Calculated properties

At the DFT-r2SCAN level, substitutional Mg (MgHf) in hafnium [P63/mmc] shows a magnetic moment on the Mg atom of 0 Bohr magnetons, an Ω_rel of -1.6 Å³ and a d_min(Mg-Hf) of 3.13 Å.